| Compound | Symmetry | System | Method | Remark | Result |
|---|---|---|---|---|---|
| ScTaAl$_2$As$_2$ | F222 | - | DFT-PBEsol | - | mass per unit volume 7.133 g cm⁻³; average nearest-neighbor distance 2.682 angstrom; cell parameter a 5.044 angstrom; unit-cell parameter b 8.752 angstrom; c lattice constant 9.064 angstrom; average of the 10 shortest interatomic distances from the Al site 2.823 angstrom |
| Pb$_2$ZrSnO$_6$ | Amm2 | - | MACE-MPA-0+D3(BJ) (machine-learned potential) | - | volume per atom 14.4 Å^3/atom |
| Pb$_4$C$_3$Ge | P$\bar{4}$m2 | - | PET-OMat-S (machine-learned potential) | - | frequency of the lowest Γ-point optical mode (negative values denote imaginary frequencies) 39.77 1/cm |
| NaAsSTe | Pmm2 | - | DFT-PBE | - | heat of formation -0.28 eV per atom |
| Cu$_3$Al | P4/mmm | [001] axis strained uniaxially by -4.5% | EAM (force field) | - | frequency of the lowest Γ-point optical mode (negative values denote imaginary frequencies) 161.2 1/cm |
| Sb3B5N8 | P3m1 | - | r2SCAN+D3(BJ)-ATM+SOC | doubtful: it includes the strain energy of another functional's geometry | heat of formation 0.13 eV per atom |
| Ni$_3$Cu$_3$InSn | Pmm2 | - | DFT-PBEsol | - | volume per atom 14.5 Å^3/atom |
| Y$_2$ScGaN$_4$ | R$\bar{3}$m | uniaxial ε_[1$\bar{1}$00] = -4.5%, ε$_⊥$ = 0 | SevenNet-0+D3(BJ) (machine-learned potential) | - | strain energy E$_s$ 23.95 meV per atom; longitudinal stress in uniaxial tension (+) or compression (−) -14.27 GPa |